When BeZn3SeTe3 (space group Cm) is calculated with SevenNet-l3i5 (machine-learned potential), the formation energy is -0.5 eV/atom.